{"formula": "Si(100)-(2×1):H with one H on each dimer atom", "case": "etch step (*Si)SiF3 → *SiF + SiF2(g) (SiF2 leaving; once the site has reacted with 2 HF), 1.18 nm² surface cell", "xc": "RPBE//r2SCAN+rVV10", "remark": "r2SCAN+rVV10 missed its lab check on desorption", "reaction energy (to the separated products) [eV]": 1.22, "desorption energy of the gaseous product [eV]": -0.19}
{"formula": "bare Mo(110) surface", "case": "reaction [C2H5O]* + Hf(NMe2)4 → NMe2* + [C2H5O]Hf(NMe2)3 (Hf(NMe2)4 = tetrakis(dimethylamido)hafnium) at a full inhibitor layer of ethanol (bound by EtOH → C2H5O* + ½ H2; 5.9 per nm²), 1.54 nm² supercell", "xc": "rev-vdW-DF2//r2SCAN+rVV10", "remark": "not checked against measurements", "reaction energy (from the separated reactants to the adsorbed products) [eV]": 0.06}
{"formula": "*Si2H6 → *SiH3SiH2 + *H on the Ni/Si-terminated NiSi(111) facet", "xc": "rev-vdW-DF2", "remark": "not checked against measurements", "reaction energy (each species adsorbed separately) [eV]": -1.25}
{"formula": "reaction Rh(cod)(Cp)* + O* → Rh(cyclo[CCHCHCHCH])(cod)* + OH* on Rh(111)", "case": "cod: 1,5-cyclooctadiene", "xc": "optB88-vdW//rev-vdW-DF2", "remark": "this method puts whole depositions too far uphill", "reaction energy (each species adsorbed separately) [eV]": -1.66}
{"formula": "*CH3CH2CH2CH2 → *CH3CH2CH2CH + *H on the N/Ti-terminated TiN(100) facet", "xc": "rev-vdW-DF2", "remark": "not checked against measurements", "reaction energy (each species adsorbed separately) [eV]": 1.34}
{"formula": "β-Si3N4(0001) substrate with reactive-site densities of 6.0 NH2/nm² and 6.0 NH/nm²", "case": "reaction N-SiH2Cl* + N2H4 → N-SiH2(NHNH2)* + HCl (co-reactant's ligand exchange; following N-H* + SiH2Cl2 → N-SiH2Cl* + HCl; the grafted Si is bonded to one NH of the surface), 1.50 nm² surface cell", "xc": "ωB97M-V//r2SCAN+rVV10", "remark": "not checked against measurements; other bonds change too", "reaction energy (from the separated reactants to the separated products) [eV]": 0.46, "reaction energy (from the separated reactants to the adsorbed products, before desorption) [eV]": -0.49, "desorption energy of the gaseous product [eV]": 0.95}
{"formula": "bare Ru(0001) surface", "case": "reaction [C5H7O2]* + Ru(C6H6)(chd) → [C5H7O2]Ru(C6H6)* + chd (Ru(C6H6)(chd) = (benzene)(1,3-cyclohexadiene)ruthenium) at a full inhibitor layer of acetylacetone (enol) (bound by Hacac → C5H7O2* + ½ H2; 2.5 per nm²), 1.57 nm² supercell", "xc": "optB88-vdW//r2SCAN+rVV10", "remark": "not checked against measurements", "reaction energy (from the separated reactants to the separated products) [eV]": 1.68}
{"formula": "HfO2(-111) (monoclinic, fluorinated surface, 18.3 F/nm²)", "case": "ligand transfer F* + AlCl(CH3)2 → CH3* + AlFCl(CH3), which hands CH3 to a top Hf atom (originally bonded to 5 F and 3 O; already with 2 CH3 in place of as many F), 1.31 nm² surface cell", "xc": "RPBE//r2SCAN+rVV10", "remark": "not checked against measurements; a surface atom is also pulled from its site; the starting surface has a lower form; the surface is metastable, as it has a lower form", "reaction energy (from the separated reactants to the separated products) [eV]": -0.23, "reaction energy (from the separated reactants to the adsorbed products, before desorption) [eV]": -0.94, "desorption energy of the gaseous product [eV]": 0.71}
{"formula": "surface reaction SiH3I_ad → SiH3_ad + I_ad on Si-precovered, Si-terminated C54-TiSi2(111) (15.4 Si_ad nm⁻²)", "case": "surface cell area 1.36 nm²", "xc": "optB88-vdW//rev-vdW-DF2", "remark": "not checked against measurements; the surface itself rearranges; the layer rearranges into a lower form than its reference; the layer is metastable", "reaction energy (each species adsorbed separately) [eV]": -1.69}
{"formula": "cleavage of the bond between Al and the CH3CH(CH2)CH3 ligand in Al(CH3CH(CH2)CH3)I* yielding AlI* and CH3CH(CH2)CH3* on Al-terminated γ-TiAl(110)", "xc": "optB88-vdW//rev-vdW-DF2", "remark": "this method puts whole depositions too far uphill", "reaction energy (each species adsorbed separately) [eV]": 0.35}
{"formula": "methylated amorphous SiO2 with 2.8 Si-CH3/nm² and 1.4 OH/nm² (model of SiOCH)", "case": "reaction O-H* + Mo(NtBu)2(NMe2)2 → O-Mo(NtBu)(NHtBu)(NMe2)2* (Mo(NtBu)2(NMe2)2 = bis(tert-butylimido)bis(dimethylamido)molybdenum), 1.45 nm² supercell", "xc": "r2SCAN+rVV10", "remark": "not checked against measurements; one patch of a glass that a learned potential made; the slab may have a lower form", "reaction energy (from the separated reactants to the adsorbed products) [eV]": -1.32}
{"formula": "the reaction Ir(C2H4)2(acac)* → Ir(C2H4)(acac)* + C2H4* on Ir(111)", "case": "acac: acetylacetonate", "xc": "rev-vdW-DF2", "remark": "this method puts whole depositions too far uphill", "reaction energy (each species adsorbed separately) [eV]": -0.75}
{"formula": "otherwise H-covered Si(001)-2×1", "case": "reaction SiH3* → SiH* + H2(g) (elimination from an adsorbed fragment; the group's H leaves with one of its own H atoms) at the two atoms of one dimer (Ge-SiH3 and Ge-H), 2.36 nm² cell", "xc": "ωB97M-V//r2SCAN+rVV10", "remark": "not checked against measurements; other bonds change too", "reaction energy (to the separated products) [eV]": 2.14, "reaction energy (to the adsorbed products, before desorption) [eV]": 2.04, "desorption energy of the gaseous product [eV]": 0.09}
{"formula": "elementary step Mo(PF3)5* + * → Mo(PF3)4* + PF3* on tetragonal MoSi2(112) with Si termination", "xc": "r2SCAN+rVV10//rev-vdW-DF2", "remark": "this method puts whole depositions too far uphill; the surface itself rearranges", "reaction energy (each species adsorbed separately) [eV]": -0.20}